DFT results

PET-MAD-S 1.6+D3(BJ) (machine-learned potential) gives Al2SeS in P3m1, No. 156 (P3m1 ordering, 33% unlike pairs) an energy relative to the P-6m2 ordering with 33% unlike pairs of 0.398 meV per atom.